{"compound": "reaction Co(tmeda)(C2H4)Cl* → Co(tmeda)Cl* + C2H4* on Al/Co-terminated CoAl(110)", "system": "tmeda: tetramethylethylenediamine", "method": "rev-vdW-DF2", "remark": "this method missed its lab check; a pose with a barely broken bond is lower", "activation barrier from the adsorbed reactant [eV]": 0.63}